DFT results

Formula, System, Theory, Remark, Result
an interstitial N2 molecule in amorphous InGaZnO4 (cooled at 3 K/ps), mean over sites beside voids, DFT-HSE06, a learned potential made the glass; not checked against measurements; a lower hop is often missed; one hop doesn't show how mobile it is, "lowest single-hop barrier (charge 0, N2 moves to another place) 1.72 eV"
interstitial H in amorphous In-Sn-Zn oxide (In:Sn:Zn = 1:1:1), mean over sites, DD-PBE0, a learned potential made the glass; not checked against measurements, "lowest single-hop barrier (charge +1, the proton moves to another O) 0.70 eV"